Simulation summary

According to DFT-PBE, B substituting for C in Sn2CGe (space group Pmn21) (1 in 8) (remark: doubtful: it includes the strain energy of another functional's geometry) has a substitution energy E_sub of -1.26 eV. At the vdW-DF2 level, N substituting for O (next to 4 Mg and 2 Zn) in Mg5ZnO6 (space group C2/m) (1 in 12) (remark: doubtful: it includes the strain energy of another functional's geometry) shows a substitution energy E_sub of 5.37 eV. At the SevenNet-0 (machine-learned potential) level, Nb on the Hf site (Nb_Hf) in tetragonal Hf1 O8 Si2 Zr1 (space group I-4m2, no. 119) (substitution level 1/4) shows a substitution energy E_sub of 3.58 eV. At the PBE+D3(BJ) level, Sc on the Mo site (Sc_Mo) (site 2 of 2) in orthorhombic Mo3 S8 V1 (space group Imm2, no. 44) (substitution level 1/6) shows a substitution energy E_sub of 0.11 eV. At the DFT-PBE level, Ga substituting for Zn in CaZn2Sb2 (space group P-3m1) (1 in 12) shows a substitution energy E_sub of 0.51 eV. At the DFT-PBEsol level, Sb substituting for W (next to 6 Se) in WSSe (space group P-6m2) (1 in 12) (remark: doubtful: it includes the strain energy of another functional's geometry) shows a substitution energy E_sub of 4.99 eV. At the PBEsol+D3 level, Hg on the In site (Hg_In) in a sheet of Ga3 In1 Se4 (substitution level 1/4) (remark: doubtful: it includes the strain energy of another functional's geometry) shows a substitution energy E_sub of 1.32 eV. According to DFT-PBE, Zn on the Al site (Zn_Al) in cubic aluminium antimonide (substitution level 1/16) (remark: doubtful: it includes the strain energy of another functional's geometry) has a substitution energy E_sub of 0.84 eV. At the DFT-r2SCAN level, O on the N site (O_N) (next to 1 Al and 3 In) in rhombohedral Al1 In1 N2 (space group R3m, no. 160) (substitution level 1/14) (remark: doubtful: it includes the strain energy of another functional's geometry) shows a substitution energy E_sub of -2.03 eV. At the MACE-MPA-0+D3(BJ) (machine-learned potential) level, Cl on the Se site (Cl_Se) (site 4 of 7) in trigonal Al8 S1 Se7 (space group P3m1, no. 156) (substitution level 1/28) shows a substitution energy E_sub of -0.14 eV. According to DFT-PBEsol, Hg on the Ag site (Hg_Ag) (site 1 of 2) in tetragonal Ag3 As1 Se4 (space group I-42m, no. 121) (substitution level 1/12) has a substitution energy E_sub of -0.12 eV. At the PET-OMat-S (machine-learned potential) level, In on the W site (In_W) in a sheet of tungsten(IV) sulfide (substitution level 1/12) shows a substitution energy E_sub of 4.16 eV. According to PBE+D3(BJ), In substituting for Hg in ZnHgSSe (space group Pmm2) (1 in 8) (remark: doubtful: it includes the strain energy of another functional's geometry) has a substitution energy E_sub of -0.19 eV. According to r2SCAN+D3(BJ), Cl on the S site (Cl_S) (next to 3 Zr) in trigonal Pt1 S2 Se2 Zr1 (space group P3m1, no. 156) (substitution level 1/8) has a substitution energy E_sub of -0.12 eV. According to DFT-PBE, Si substituting for P in AlGaNP (space group R3m) (1 in 7) (remark: doubtful: it includes the strain energy of another functional's geometry) has a substitution energy E_sub of 2.41 eV. At the DFT-PBE level, As on the P site (As_P) in rhombohedral In2 P1 Sb1 (space group R3m, no. 160) (substitution level 1/7) shows a substitution energy E_sub of -0.16 eV. At the PET-MAD-S 1.6 (machine-learned potential) level, Zr substituting for Ti (site 2 of 2) in HfTi3N4 (space group R-3m) (1 in 12) shows a substitution energy E_sub of 0.33 eV. According to MACE-MPA-0 (machine-learned potential), Sc on the Ca site (Sc_Ca) in tetragonal calcium indium oxide (space group I41/amd, no. 141) (substitution level 1/4) has a substitution energy E_sub of -0.65 eV. According to DFT-r2SCAN, Cl on the S site (Cl_S) (site 2 of 3) in monoclinic S5 Se3 Sn2 Zr2 (space group Cm, no. 8) (substitution level 1/10) has a substitution energy E_sub of -0.94 eV. According to DFT-PBEsol, Nb on the Mo site (Nb_Mo) (next to 4 Mo and 4 W) in monoclinic Mo2 W1 (space group C2/m, no. 12) (substitution level 1/24) has a substitution energy E_sub of -0.33 eV. At the PET-OMat-S (machine-learned potential) level, Cu on the Si site (Cu_Si) in orthorhombic Al1 Na1 Si1 (space group Cmme, no. 67) (1-in-8 doping, with -1% equibiaxial strain parallel to (110)) shows a substitution energy E_sub of 0.69 eV. At the DFT-PBE level, Si on the Ge site (Si_Ge) (next to 3 Pd and 6 Ti) in trigonal Ge1 Pd1 Ti1 (space group P31m, no. 157) (substitution level 1/9) shows a substitution energy E_sub of -0.36 eV. At the DFT-r2SCAN level, N on the S site (N_S) in cubic La4 S1 Se3 (space group Pm-3m, no. 221) (substitution level 1/4) shows a substitution energy E_sub of 2.62 eV. According to PET-MAD-S 1.6 (machine-learned potential), Ga on the Al site (Ga_Al) (next to 8 Rh) in tetragonal Al5 Ir1 Rh4 (space group P4/m, no. 83) (substitution level 1/15) has a substitution energy E_sub of 0.86 eV.